Simulation summary

At the r2SCAN level, Ra2AsI (space group R-3m, rhombohedral) (-2% axial strain in the [11-20] direction) shows a strain energy of 1.898 meV atom⁻¹ and a uniaxial stress (+ tensile, − compressive) of -0.656 GPa.
According to r2SCAN, MoPt3 (space group Pmmn, orthorhombic) ((100) biaxial strain, ε = -1.6%) has a distance from platinum to the furthest atom in its first coordination sphere of 2.823 angstrom and a strain perpendicular to the (100) plane of 1.328 %.
At the PBEsol level, Pb3CdTe4 (space group Pmmm, orthorhombic) ((001) biaxial strain, ε = -1%) shows a mean atomic volume of 31 Å³ per atom.
At the SevenNet-0 (machine-learned potential) level, Y3CoAl3Si2 (space group P-62m) (remark: without LO-TO splitting) shows a highest Γ-point phonon frequency of 275 cm-1.
At the WC level, Y2SeH4 (space group R-3m) shows a m_e* of 0.53 m₀.
At the r2SCAN level, CuAgGa2Br8 (space group C2, monoclinic) (under 6 GPa) shows a total (electronic + ionic) dielectric constant of 6.
At the PET-MAD-S 1.6 (machine-learned potential) level, RbSc2F7 (space group Cmmm) shows a formation enthalpy of -4.1 eV per atom.
According to MS2, ScIn2N3 (space group P-3m1, trigonal) has a mean atomic volume of 12 Å³ per atom.
According to MACE-MPA-0 (machine-learned potential), AgPtCu (space group P4/nmm, tetragonal) has a compression modulus of 135 GPa.
At the HSE06 level, Zr2TaNbO8F2 (space group P2, monoclinic) (+2.25% equibiaxial strain in (001), other strain components zero) shows a calculated minimum direct band gap of 4.896 eV, a strain energy of 15.34 meV atom⁻¹ and an average in-plane stress (σ_xx + σ_yy)/2 (tensile > 0) of 7.748 GPa.
At the HSE06 level, Nb2WMo4 (space group R3m, rhombohedral) shows a calculated band gap E_g of 0.0 eV.
At the PBEsol level, Ga4P3N (space group Cm) shows a G_VRH of 54.08 GPa, an E_VRH of 136.4 GPa, a maximum zone-centre phonon frequency ω_max of the modelled cell of 511.0 cm-1, a ΔH_mix relative to GaN (P63mc) and GaP (P63mc) of 165.0 meV atom⁻¹, an isotropic Poisson ratio (VRH) of 0.261 and an empirical Vickers hardness estimate of 8.166 GPa.